Simulation summary

With r2SCAN on HSE06 geometries, we obtain for a P(N) center in aluminium nitride (charge +3, spin 1/2, about C1 symmetry, nucleus: Al with 3 N at 1.82 to 1.87 Å and 1 P at 2.22 Å, 2.22 Å from the atom with the most spin) (remark: a lower, rearranged state exists) a ²⁷Al quadrupolar coupling constant of 10.2 MHz and a N↑ − N↓ in the atom's Voronoi cell of -0.001 electrons.
With r2SCAN on HSE06 geometries, we obtain for a V(Al) center in α-aluminium oxide (charge 0, spin 3/2, about C3 symmetry, nucleus: Al with 6 O at 1.84 to 1.99 Å, 1.87 Å from the atom with the most spin, mean of 3 alike) (remark: the ground state is unsure) a ²⁷Al quadrupolar coupling constant of -1.95 MHz and a N↑ − N↓ in the atom's Voronoi cell of -0.005 electrons.